First-principles data

Calculations on a neutral missing Cd atom (V_Cd) (site 5 of 6) in Cd₆MgSe₆Te [R3m, #160] (42-atom cell, from the pure elements) with SCAN (remark: doubtful: it includes the strain energy of another functional's geometry) yield a formation energy of 3.8 eV. With OFR2, we obtain for a neutral missing Ga atom (V_Ga) (site 4 of 6) in AlGa₆Sb₇ [P1, #1] (28-atom cell, from the pure elements) (remark: doubtful: it includes the strain energy of another functional's geometry) a formation energy of 2.5 eV. Calculations on a neutral In vacancy (site 2 of 6) in In6NP2As3 [P1] (24-atom cell, from the pure elements) with DFT-PBEsol yield a formation energy of 3.4 eV. Calculations on a neutral missing Ge atom (V_Ge) (site 3 of 3) in Rh₅Ge₇ [I4mm, #107] (36-atom cell, Ge-rich) with optB88-vdW (remark: doubtful: it includes the strain energy of another functional's geometry) yield a formation energy of 1.3 eV.